Computed values

We ran r²SCAN on ScGaO3 [P63/mmc] and found that its mean electron effective mass is 0.40 electron masses. We ran HSEsol on a sheet of SnS2 (two layers, parallel, S over S) and found that its ionization potential is 7.37 eV.